DFT results

amorphous Al2O3 with 7.2 OH per 100 Å² of surface, reaction O-[C4H12NSi]* + HfCl4 → O-HfCl3* + [C4H12NSi]Cl at a full inhibitor layer of bis(dimethylamino)dimethylsilane (bound by SiMe2(NMe2)2 + H* → SiC4H12N* + C2H7N; 1.8 per nm²), 1.11 nm² slab cell, gas phase at 10 Pa / transition-state theory on r2SCAN+rVV10 (remark: not checked against measurements; an unconfirmed saddle; one patch of a glass that a learned potential made; the slab has a lower form; with estimated vibrations) / log10 A (s⁻¹), reaction from the adsorbed state, 250 °C 13.1 / base-10 logarithm of the unimolecular rate constant from the adsorbed state in s⁻¹ at 250 °C -7.4
amorphous SiO2 with 4.1 OH per 100 Å² of surface, reaction O-H* + Ru(tmm)(CO)3 → O-Ru(CO)3(tmm·H)* (Ru(tmm)(CO)3 = tricarbonyl(trimethylenemethane)ruthenium) at a full inhibitor layer of CF3COOH (bound by CF3COOH + OH* → C2O2F3* + H2O; 3.4 per nm²), 1.45 nm² slab cell, gas phase at 10 Pa / transition-state theory on r2SCAN+rVV10 (remark: not checked against measurements; a higher saddle may lie on the way; from a constrained structure, not a true saddle; one patch of a glass that a learned potential made; the slab has a lower form; with estimated vibrations) / log10 A (s⁻¹), reaction from the adsorbed state, 250 °C 11.9 / base-10 logarithm of the unimolecular rate constant from the adsorbed state in s⁻¹ at 250 °C -4.8